Simulation summary

Task: estimate the QSGW result for CsSnSbTe3 (No. 11).
Answer: lowest direct quasiparticle bandgap at the QSGW level 1.52 eV

Q: What does QSGW give for MgHgSn2As4 (I-4)?
A: The lowest direct quasiparticle bandgap at the QSGW level is 0.56 eV.

Task: estimate the QSGW result for InP (indium(III) phosphide).
Answer: lowest direct quasiparticle bandgap at the QSGW level 1.61 eV
Experimentally, it has a band gap of 1.3 eV (300 K).